Simulation summary

first transition state in the aqueous oxidation of the Cd-S bond of Cd(OH)(H2O)2-SH (a cluster model of CdS) by H2O2, 3 further explicit waters, etchant at 1 mol/L, multistep oxidation; at this point: Cd-O forms and Cd-O breaks
functional: B3LYP-D4/C-PCM
Cd–S(leaving group) distance: 2.503 Å
abs(ν_imag): 90 cm⁻¹
interatomic distance r(Cd-O) for the developing bond: 2.784 Å
angle between the forming bond and the leaving-group bond: 172 °

solid B3N3Cl6 (SMILES ClB1N(Cl)B(Cl)N(Cl)B(Cl)N1Cl), molecular crystal, space group R3, 1 formula unit per primitive cell
functional: r2SCAN+rVV10//rev-vdW-DF2
remark: the same calculation in rev-vdW-DF2 missed its lab check on differences between like compounds; melting and decomposition are ignored
decimal logarithm of the saturated vapour pressure in Pa at 25 °C: -2.9
decimal logarithm of the saturated vapour pressure in Pa at 75 °C: -0.3
decimal logarithm of the saturated vapour pressure in Pa at 125 °C: 1.7
decimal logarithm of the saturated vapour pressure in Pa at 175 °C: 3.2
T_sub(P_vap = 1 Torr): 411 K

rutile GeO2, As dopant on a Ge site next to a Ga dopant on a Ge site (AsGe–GaGe), minimum-energy configuration at every charge state
functional: HSE06
remark: not checked against measurements
lowest eigenvalue of the elastic dipole tensor in charge state 0 (positive for lattice expansion): 2.1 eV
second-largest principal component of the elastic dipole tensor for charge state 0 (positive if the defect expands the lattice): 2.3 eV
P1 in the 0 charge state (elastic dipole principal values ordered P1 ≥ P2 ≥ P3, positive for dilatation of the crystal): 2.7 eV

m-HfO2, Ca dopant on a Hf site next to a Si dopant on a Hf site (CaHf–SiHf), minimum-energy configuration at every charge state
functional: r2SCAN
remark: not checked against measurements
Ω_rel for q = -2 with EF at the valence-band maximum: 10.9 Å^3
relaxation volume of the defect with charge -2, electron chemical potential at the CBM: 9.2 Å^3
change in formation energy per unit tensile biaxial strain in the (001) plane for charge state -2 with the Fermi level at the valence band maximum: -118 meV/%
strain coefficient of the formation energy for uniaxial stress along [100], tension positive, charge state q = -2, EF = VBM: -193 meV/%

cubic diamond (C), substitutional Y dopant (YC), overall spin moment 0 μB when the defect charge is +1, 1 μB when it is 0
functional: HISS
remark: the spin is unsure; may be a broken-symmetry spin state
mass-weighted atomic displacement between the relaxed +1 and 0 charge states: 0.32 amu^½ Å
largest atom displacement on changing charge state, +1/0: 0.04 Å

amorphous oxide of In and Ga in the atomic ratio 1:2, In atom (bonded to 6 O; to 5 O without the defect; 2.61 Å from the defect) at interstitial H (charge +1; as a hydroxyl; nearest metals Ga at 2.5 Å, In at 2.6 Å, Ga at 2.7 Å, Ga at 2.8 Å and In at 3.2 Å)
functional: r2SCAN
remark: not checked against measurements; a learned potential made the glass; without the cell's charged background, about 0.2 eV higher per unit of positive charge; with the core hole its sign may differ
initial-state In 1s binding energy relative to the average for indium in the defect-free film: 0.66 eV
change in the atom's initial-state In 1s binding energy on introducing the defect: 0.26 eV

cubic Mo in Im-3m, cubic, W_Mo-N_i pair, supercell of 108 sites, pair distance 2.17 Å, 4 shared host neighbours, N with 5 neighbouring Mo
functional: r2SCAN
remark: not checked against measurements
binding energy of the complex (positive if association is favoured): -0.105 eV

reaction Cu(hfac)2(g) + 2 Al(CH3CH(CH2)CH3)3(g) → CuAl2(s) + 4/7 Hhfac(g) + 6/7 CF2CCHCCF(g) + 6 CH3C(CH2)CH3(g) + 20/7 CO(g) + 6 HF(g), Hhfac: hexafluoroacetylacetone (enol), hfac: hexafluoroacetylacetonate
functional: ωB97M-V with measured sublimation enthalpies and rev-vdW-DF2's formation energy of the solid
remark: this method missed its lab check
enthalpy of reaction at 298 K: 6.65 eV

O-site co-substituted BaZrO3 perovskite (1 N + 1 F, 8-f.u. cell), energetically lowest arrangement found, zero-stress geometry, Pmm2, pseudocubic a ≤ b ≤ c, monodomain at 0 K, strain-clamped
functional: r2SCAN+rVV10 with PBEsol's Born charges and ε∞
remark: this method missed its lab check; its symmetry isn't settled
average static dielectric constant: 45.3
static relative permittivity along the a axis: 43.7
static κ along the b axis: 43.8
c-axis static dielectric constant: 48.4

H diffusion along the coincidence interface of Rh(111) with bcc Ta(110), surface cell ratio 6:5, misorientation 19.5°, Ta strain ε1 = -0.4%, ε2 = -2.4%
functional: PBEsol
remark: the same calculation in r2SCAN missed its lab check; an idealized interface; the defect probably lies lower away from the interface
energy of H in the interstitial position above its ground-state configuration there: 0.00 eV

Ta(CH3)3Cl2* ⟶ Ta(CH2)(CH3)2Cl2* + H* on a 17.2 nm⁻² H-precovered, Al-terminated Al3Ta(110) surface, A = 1.4 nm²
functional: RPBE//rev-vdW-DF2
remark: the surface itself rearranges; the layer rearranges into a higher form than its reference, and a lower one may exist; the search may have missed a lower arrangement of the layer; may include a further rebuilding of the surface; a lower path may have been missed
energy of the activated complex relative to the reactant in the gas phase: 2.24 eV

periclase (MgO), Ti dopant on a Mg site next to a vacancy on the Mg sublattice (TiMg–VMg), charge -1, spin 1/2, about Cs symmetry, nucleus: O with 1 Ti at 2.10 Å and 5 Mg at 2.11 to 2.12 Å, 2.1 Å from the atom with the most spin, mean of 2 alike
functional: r2SCAN on HSE06 geometries
remark: in a test radical the isotropic part was over 25% off the all-electron value
¹⁷O A_iso: -2.89 MHz
anisotropic ¹⁷O hyperfine coupling constant b (A∥ = a + 2b): -3.91 MHz